{"formula": "NbW", "case": "slab model of the (111) surface, about 7 Å thick, with Ta for the outermost Nb", "xc": "HLE17", "workfunction [eV]": 3.91}
{"formula": "MgZrAg", "case": "slab model of the (110) surface, about 12 Å thick (on the ordered crystal's own axes), with Cu for the outermost Ag", "xc": "HSE", "remark": "doubtful", "workfunction [eV]": 3.92}
{"formula": "YTi₂Co₃", "sg": "P4/mmm", "case": "(110) facet, 4.2 Å film", "xc": "BEEF-vdW", "workfunction [eV]": 3.61}
{"formula": "Sc₄GaC₂Sb", "sg": "P-6m2", "case": "(11-20) facet, 6.6 Å film", "xc": "r2SCAN+SOC", "remark": "doubtful", "workfunction [eV]": 2.88}
{"formula": "CaRuGa2", "sg": "R-3m", "case": "(11-20) surface, 8.4 Å film", "xc": "GGA-PBEsol", "workfunction [eV]": 4.29}
{"formula": "Ca₆PdBi₂", "sg": "P-62m", "case": "(10-10) facet, 7.2 Å film", "xc": "r²SCAN", "workfunction [eV]": 2.91}
{"formula": "PdNiIn3", "sg": "P-3m1", "case": "(11-20) surface, 8.9 Å film", "xc": "DFT-LDA", "workfunction [eV]": 4.44}
{"formula": "MgNi₂Al", "sg": "P4/mmm", "case": "(110) facet, 4.1 Å film", "xc": "HSEsol", "workfunction [eV]": 4.17}
{"formula": "TiV3C2P2", "sg": "P3m1", "case": "(11-20) surface, 7.6 Å film", "xc": "r²SCAN", "workfunction [eV]": 4.43}
{"formula": "Mn₂FeB₂", "sg": "P4/mbm", "case": "(101) facet, 6.4 Å film", "xc": "GGA-PBEsol", "workfunction [eV]": 4.33}
{"formula": "ZrTaC", "sg": "C2/m", "case": "(110) facet, 12.1 Å film", "xc": "GGA-PBEsol", "workfunction [eV]": 3.07}
{"formula": "HfCo₆Ga₅", "sg": "Cmmm", "case": "(010) facet, 18.3 Å film", "xc": "r²SCAN", "workfunction [eV]": 4.80}
{"formula": "Ni4Cu3Zn", "sg": "I4/mmm", "case": "(100) surface, 5.9 Å film", "xc": "HSE", "remark": "doubtful: the cells may be in different spin or electronic states, so their differences needn't come from the stated change", "workfunction [eV]": 4.88}
{"formula": "HfPdAgIn", "sg": "F-43m", "case": "(110) surface, 9.3 Å film", "xc": "HSE", "workfunction [eV]": 4.37}
{"formula": "Al (aluminum)", "case": "slab model of the (10-11) surface, about 11 Å thick, with Co for the outermost Al", "xc": "HSE", "workfunction [eV]": 4.51}
{"formula": "TaNbAgS₄", "sg": "P3m1", "case": "two-dimensional crystal, 2 layers", "xc": "r2SCAN+D3(BJ)-ATM", "remark": "doubtful", "workfunction [eV]": 5.96}
{"formula": "TaNi3", "sg": "P63/mmc", "case": "(0001) surface, 8.5 Å film", "xc": "optB86b-vdW", "workfunction [eV]": 5.05}
{"formula": "ScNb2B4", "sg": "Immm", "case": "(100) surface, 7.8 Å film", "xc": "HSE", "workfunction [eV]": 3.89}
{"formula": "TaPt", "sg": "P4/mmm", "case": "(101) facet, 4.6 Å film", "xc": "r2SCAN+SOC", "workfunction [eV]": 4.75}
{"formula": "ZrSb", "sg": "Cmcm", "case": "(010) facet, 15.6 Å film", "xc": "r2SCAN+SOC", "workfunction [eV]": 4.54}
{"formula": "Au7Ag2In2", "sg": "C2/m", "case": "(110) surface, 12.4 Å film", "xc": "GGA-PBEsol", "remark": "doubtful: the cells may differ in a second way, such as a distortion that only some of them made, so their differences needn't come from the stated change", "workfunction [eV]": 4.48}
{"formula": "Pb₂SnS₃", "sg": "Immm", "case": "(100) facet, 6.2 Å film", "xc": "DFT-LDA", "workfunction [eV]": 4.30}
{"formula": "Ni8Sn2Sb", "sg": "Immm", "case": "(001) surface, 5.5 Å film", "xc": "r2SCAN+rVV10", "workfunction [eV]": 4.62}
{"formula": "YPdNiIn", "sg": "F-43m", "case": "(110) facet, 4.6 Å film", "xc": "HSEsol+SOC", "workfunction [eV]": 3.18}
{"formula": "Co₂Pd₂Ni", "sg": "I4mm", "case": "(110) facet, 3.7 Å film", "xc": "GGA-PBEsol", "workfunction [eV]": 5.02}
{"formula": "Ca₃PdNi", "sg": "P2₁/m", "case": "(010) facet, 8.3 Å film", "xc": "optPBE-vdW", "workfunction [eV]": 3.05}
{"formula": "BaIr₂Sn₂", "case": "slab model of the (010) surface, about 12 Å thick (on the ordered crystal's own axes), with Ge for the outermost Sn", "xc": "HSE", "workfunction [eV]": 3.78}
{"formula": "La3As2S", "sg": "Immm", "case": "(010) surface, 9.0 Å film", "xc": "GAM", "workfunction [eV]": 2.86}
{"formula": "WIr₂Ga", "case": "slab model of the (110) surface, about 10 Å thick, with In for the outermost Ga", "xc": "HSE", "workfunction [eV]": 4.59}
{"formula": "CaYIr", "sg": "F-43m", "case": "(110) facet, 11.9 Å film", "xc": "vdW-DF-cx", "workfunction [eV]": 2.38}
{"formula": "UPt", "sg": "Cmcm", "case": "(001) facet, 6.0 Å film", "xc": "PBEsol+SOC", "remark": "doubtful", "workfunction [eV]": 3.80}
{"formula": "La₂PtPd₂", "sg": "Immm", "case": "(001) facet, 8.0 Å film", "xc": "GGA-PBEsol", "workfunction [eV]": 2.28}